compound; space group; theory; remark; magnetic moment [μB/atom]
Ru3O4; Fd-3m, cubic; r2SCAN; the magnetic order is undecided; 0.0